Computed values

crystal & case & theory & remark & result \\
\hline
a-SiO$_{2}$ with a surface OH coverage of 4.1 per nm² & MoO2Cl2 adsorbed on a full inhibitor layer of butyltrihydroxysilane (bound by Si(nBu)(OH)3 + H* → SiC4H11O2* + H2O; 2.8 per nm²), less one molecule per cell,, 1.45 nm² surface unit cell, gas-phase pressure of 10 Pa & transition-state theory on r²SCAN+rVV10 & not checked against measurements; one patch of a glass that a learned potential made; the slab has a lower form; with estimated vibrations & lg θ$_{eq}$ for molecular adsorption at 400 °C, with no reactions considered -6.3 \\
a-Si$_{3}$N$_{4}$ with 4.3 NH$_{2}$/nm² and 4.3 NH/nm² & bis(ethylcyclopentadienyl)ruthenium adsorbed on a full inhibitor layer of trichloro(propyl)silane (bound by Si(nPr)Cl3 + H* → SiC3H7Cl2* + HCl; 2.6 per nm²), 1.16 nm² surface unit cell, gas-phase pressure of 10 Pa & transition-state theory on r²SCAN+rVV10 & not checked against measurements; one patch of a glass that a learned potential made; the slab has a lower form; with estimated vibrations & lg θ$_{eq}$ for molecular adsorption at 250 °C, with no reactions considered -7.0 \\